PBEsol predicts that MgTaCu₂ (No. 47) has a bulk modulus of 120 GPa.
r2SCAN gives HgCd4STe4 (R3m) a me* of 0.05 m_0.